First-principles data

In2TaAsO8 in Cmmm (on the lattice of Ga2TaAsO8) was studied in N12, where its mean electronic relative permittivity equals 4.471 and its long-wavelength refractive index (mean over directions) equals 2.114.